rhombohedral Zn5S2Se2Te in R3m, no. 160 by DFT (PBEsol) → Hill shear modulus 29.20 GPa, aggregate Young's modulus Y (VRH) 76.20 GPa, second-order elastic constant C11 106.6 GPa, second-order elastic constant C12 48.03 GPa, second-order elastic constant C13 38.20 GPa
trigonal KAgPbF6 in P312, no. 149 by DFT (PBEsol) → Hill shear modulus 7.54 GPa, aggregate Young's modulus Y (VRH) 20.25 GPa, second-order elastic constant C11 42.87 GPa, second-order elastic constant C12 29.99 GPa, second-order elastic constant C13 15.39 GPa
orthorhombic ZrCu2SiGe in Cmcm, no. 63 by MACE-MPA-0 (machine-learned potential) → Hill shear modulus 58.80 GPa, aggregate Young's modulus Y (VRH) 154.7 GPa, highest Γ-point phonon frequency of the simulation cell 422.3 1/cm, E_mix (ref. ZrCu2Si2 and ZrCu2Ge2, both I4/mmm) 1.137 meV/atom, ν_VRH 0.315, polycrystalline longitudinal sound velocity 5.548 km s⁻¹
trigonal K2ThSb2 in P-3m1, no. 164 by PET-OMat-S (machine-learned potential) → Hill shear modulus 11.40 GPa, aggregate Young's modulus Y (VRH) 27.91 GPa, second-order elastic constant C11 45.55 GPa, second-order elastic constant C12 15.88 GPa, second-order elastic constant C13 11.45 GPa, second-order elastic constant C33 13.74 GPa
MgHg2Zn3Se6 in P3m1 by DFT (PBEsol) → Hill shear modulus 18.83 GPa, aggregate Young's modulus Y (VRH) 50.73 GPa, second-order elastic constant C11 79.53 GPa, second-order elastic constant C12 43.76 GPa, second-order elastic constant C13 37.75 GPa
PdO2 in P-3m1 by PET-MAD-S 1.6+D3(BJ) (machine-learned potential) → Hill shear modulus 46.35 GPa, aggregate Young's modulus Y (VRH) 115.1 GPa, second-order elastic constant C11 304.6 GPa, second-order elastic constant C12 95.43 GPa, second-order elastic constant C13 42.34 GPa, second-order elastic constant C33 36.81 GPa
CsGeTeS2 in P1 by DFT (PBEsol) → Hill shear modulus 6.79 GPa, aggregate Young's modulus Y (VRH) 17.56 GPa, ν_VRH 0.293, polycrystalline longitudinal sound velocity 2.429 km s⁻¹, shear sound speed (polycrystalline) 1.313 km s⁻¹
Ga4As2PSb in I-4 by GFN1-xTB (tight binding) → Hill shear modulus 28.45 GPa, aggregate Young's modulus Y (VRH) 73.63 GPa, highest Γ-point phonon frequency of the simulation cell 291.2 1/cm, E_mix (ref. Ga4P3Sb and Ga4As3Sb, both I-42m) -5.902 meV/atom, ν_VRH 0.294, Vickers hardness (empirical model) 4.296 GPa
orthorhombic HgZn3S2Se2 in Pmm2, no. 25 by PET-OMat-S (machine-learned potential) → Hill shear modulus 25.07 GPa, aggregate Young's modulus Y (VRH) 65.64 GPa, ν_VRH 0.309, polycrystalline longitudinal sound velocity 4.070 km s⁻¹, shear sound speed (polycrystalline) 2.140 km s⁻¹, Debye temperature derived from elastic moduli 248.9 K
Rb3AuI2 in I4/mmm by PET-OMat-S (machine-learned potential) → Hill shear modulus 4.61 GPa, aggregate Young's modulus Y (VRH) 11.69 GPa, second-order elastic constant C11 14.41 GPa, second-order elastic constant C12 8.62 GPa, second-order elastic constant C13 2.31 GPa, second-order elastic constant C33 19.84 GPa
rhombohedral PbGe4SiN8 in R3m, no. 160 by DFT (PBEsol) → Hill shear modulus 143.9 GPa, aggregate Young's modulus Y (VRH) 352.6 GPa, second-order elastic constant C11 430.6 GPa, second-order elastic constant C12 123.3 GPa, second-order elastic constant C13 92.84 GPa
trigonal YSc2Al3N6 in P-3m1, no. 164 by DFT (PBEsol) → Hill shear modulus 146.6 GPa, aggregate Young's modulus Y (VRH) 358.9 GPa, second-order elastic constant C11 410.9 GPa, second-order elastic constant C12 131.7 GPa, second-order elastic constant C13 91.66 GPa, second-order elastic constant C33 501.4 GPa